Computed values

compound	symmetry	system	functional	remark	result
amorphous indium gallium zinc oxide with an atomic ratio of In:Ga:Zn = 10:1:1	-	nearest metal to an H on metal at interstitial H (charge -1)	HSE06 on r2SCAN geometries	such values missed their lab check, which had only other elements; a learned potential made the glass; some sites aren't minima in HSE06; some sites include a lasting rearrangement of the glass; most sites probably have a lower form	size of the quadrupole coupling C_Q of ¹¹⁵In (mean over 24 sites where that is In) 271 MHz; size of the quadrupole coupling C_Q of ¹¹⁵In (lowest of 24 sites where that is In) 151 MHz; size of the quadrupole coupling C_Q of ¹¹⁵In (highest of 24 sites where that is In) 403 MHz; scatter (1σ) of the size of the quadrupole coupling C_Q of ¹¹⁵In (over 24 sites where that is In) 63 MHz; size of the quadrupole coupling C_Q of ¹¹⁵In (mean over the 10 sites where it's bonded to 4 O and 1 H) 298 MHz; size of the quadrupole coupling C_Q of ¹¹⁵In (mean over the 14 sites where it's bonded to 5 O and 1 H) 252 MHz
the aqueous cleavage of the Al-N bond of Al(OH)2(H2O)-NHAl(OH)2(H2O) (a cluster model of AlN) by water (helped by NH3)	-	3 further explicit waters, etchant at 1 mol/L, hydrolysis	PBE0-D3(BJ)/SMD//B3LYP-D4	this method missed its lab check; includes the metal's uptake of water; the metal may hold too few waters; forms with a further bridge, which can be much lower, were left out	Gibbs energy of the transition state relative to the separated reactants (Al-N breaks, 25 °C) 19.8 kJ/mol
monolayer SnSiSe2 in the SnS structure, Si and Se on top, Sn and Se at the bottom	-	structural relaxation initialized in a polar state	DFT (PBEsol)	not checked against measurements; another form is lower than the polar one	valence band maximum relative to the vacuum above -4.673 eV; conduction band minimum relative to the vacuum above -4.148 eV
bare cubic TaN(100), distorted	-	surface Ta atom (bonded to 5 N, and to Cl of the adsorbate; 0.7 Å below the adsorbate-free surface's top heavy atom) beside reacted MoOCl4 (split into Cl4Mo (on N and Ta) and O (on Ta)), coverage 0.65 per nm²	r2SCAN ΔSCF on r2SCAN+rVV10 geometries	its lab check passed, but had no case like this; the thin slab distorts; the surface is metastable, as it has a lower form; the slab is probably too thin, so it may be 0.4 eV off; other products may be lower	core-level Ta 4f7/2 binding-energy shift (relative to the substrate's own line) 0.00 eV; initial-state part of the Ta 4f7/2 shift (relative to the substrate's own line) -0.13 eV; final-state (screening) part of the Ta 4f7/2 shift (relative to the substrate's own line) 0.13 eV
pristine GaN (10-10) facet	-	B atom (in B2H6; bonded to 4 H) of reacted B2H6 (rearranged), areal coverage of 1.01 per square nanometer	PBEsol ΔSCF on r2SCAN+rVV10 geometries	its lab check passed, but had no case like this; other products may be lower	core-level B 1s binding energy (from the vacuum level of the adsorbate-free surface, calibrated to one measured line) 194.19 eV
h-BN	P63/mmc	B on N's site next to Mg on B's site, at the measured lattice, charge +2, spin 1/2, about Cs symmetry, nucleus: B with 3 N at 1.43 to 1.48 Å, 2.52 Å from the atom with the most spin, mean of 2 alike	DD-PBE0 on HSE06 geometries	-	isotropic ¹¹B hyperfine coupling a 16.7 MHz; axial ¹¹B hyperfine coupling b (A∥ = a + 2b) 1.58 MHz; quadrupole coupling eQVzz/h of ¹¹B 3.74 MHz; net spin on the atom (in its Voronoi cell) 0.012 electrons
CH3/Ru(0001) with 2.5 acac nm⁻² preadsorbed	-	1.59 nm² cell, acac: acetylacetonate	RPBE//rev-vdW-DF2	the same calculation in rev-vdW-DF2 missed its lab check on clean surfaces; the clean surface's cell may differ in width	change in adsorption energy from the clean surface (positive if weaker) 0.57 eV
θ-Al2O3	-	F–H defect pair (F(O)–H(i)), charge -1, spin 1/2, on the O site with 3 Al at a mean 1.83 Å, about C1 symmetry, nucleus: Al with 4 O at 1.78 to 1.83 Å, 2.61 Å from the atom with the most spin	PBEsol on HSE06 geometries	this charge is never the stable one; the isotropic part lacks core polarization	isotropic ²⁷Al hyperfine coupling a 183 MHz; axial ²⁷Al hyperfine coupling b (A∥ = a + 2b) 12.1 MHz
Si2N2O	Cmc21	C on N's site next to N on O's site, in its lowest form at each charge	DD-r2SCAN	not checked against measurements	transition level above valence band (+1/0) 1.69 eV; pressure coefficient of the transition level's height above the valence band (+1/0) 19 meV/GPa; pressure coefficient of the transition level's depth below the conduction band (+1/0) 44 meV/GPa
amorphous GaZnO_x (Ga/Zn = 1/1)	-	O atom (bonded to 1 Ga and 2 Zn at 1.81 to 2.00 Å), sample 6, generated by quenching, no defect introduced	r2SCAN meta-GGA	such values missed their lab check; a learned potential made the glass	quadrupole coupling C_Q of ¹⁷O -2.62 MHz; field-gradient asymmetry η 0.40
clean (110) surface of molybdenum	-	band of the up-and-down vibration of H bonded to three Mo (mixed with the in-plane vibration of H bonded to three Mo; one mode per cell) at the reacting site before the step Me* + H* → CH4 (earlier: CH4 dissociates at a bond to H), 1.1 nm² surface cell	r2SCAN+rVV10	-	share of the named motion in the band 67 %
Ge(111) covered by 1 ML H (one per top Ge atom)	-	etch step (*Ge)GeCl3 + Cl(g) → *Ge• + GeCl4(g) (Cl• breaking the last Ge-Ge back bond), 1.25 nm² supercell	r2SCAN+rVV10	not checked against measurements; its electronic state is in doubt	desorption energy of the gaseous product 0.29 eV